Computed values

According to PBEsol on r2SCAN geometries, dissolved Cd in TiSi2 (Fddd) (rich limits set by the pure elements or spontaneous vacancies, ignoring other compounds) (remark: the same calculation in r2SCAN missed its lab check) has an equilibrium activation energy Q for diffusion via Si vacancies in the Ti-rich limit, measured from its lowest-energy site of 2.44 eV and an activation energy for Si-vacancy-mediated diffusion at equilibrium under Si-rich conditions, referenced to the most stable site of 3.84 eV.
At the RPBE on r2SCAN geometries level, Na dissolved in orthorhombic IrSi (iridium monosilicide) (Pnma, #62) (rich limits set by the pure elements or spontaneous vacancies, ignoring other compounds) (remark: the same calculation in r2SCAN missed its lab check; may not be converged with the cell's size; this route is in doubt) shows an equilibrium activation energy Q for diffusion via Si vacancies in the Ir-rich limit, measured from its lowest-energy site of 2.63 eV and an activation energy for Si-vacancy-mediated diffusion at equilibrium under Si-rich conditions, referenced to the most stable site of 6.52 eV.
At the optB86b-vdW on r2SCAN geometries level, Ca dissolved in cubic CoSi₂ (cobalt disilicide) (Fm3̄m, #225) (rich limits set by the pure elements or spontaneous vacancies, ignoring other compounds) (remark: the same calculation in r2SCAN missed its lab check; this route is in doubt) shows an equilibrium activation energy Q for diffusion via Si vacancies in the Co-rich limit, measured from its lowest-energy site of 1.85 eV and an activation energy for Si-vacancy-mediated diffusion at equilibrium under Si-rich conditions, referenced to the most stable site of 2.52 eV.
At the optB86b-vdW on r2SCAN geometries level, Be dissolved in tetragonal MoSi₂ (moly disilicide) (I4/mmm, #139) (rich limits set by the pure elements or spontaneous vacancies, ignoring other compounds) (remark: the same calculation in r2SCAN missed its lab check; may not be converged with the cell's size; this route is in doubt) shows an equilibrium activation energy Q for diffusion via Si vacancies in the Mo-rich limit, measured from its lowest-energy site of 2.55 eV and an activation energy for Si-vacancy-mediated diffusion at equilibrium under Si-rich conditions, referenced to the most stable site of 3.24 eV.
At the optB86b-vdW on r2SCAN geometries level, dissolved Al in TiSi (Pnma) (rich limits set by the pure elements or spontaneous vacancies, ignoring other compounds) (remark: the same calculation in r2SCAN missed its lab check) shows an equilibrium activation energy Q for diffusion via Si vacancies in the Ti-rich limit, measured from its lowest-energy site of 4.08 eV and an activation energy for Si-vacancy-mediated diffusion at equilibrium under Si-rich conditions, referenced to the most stable site of 5.63 eV.